When MgAg2Te2 [P-3m1] is calculated with vdW-DF3-opt2, the lowest Γ-point phonon frequency excluding acoustic modes (imaginary reported as negative) is 63.06 cm^-1.
When In2AsN [P4/mmm] is calculated with HSE06, the volume is 18.0 Å³/atom.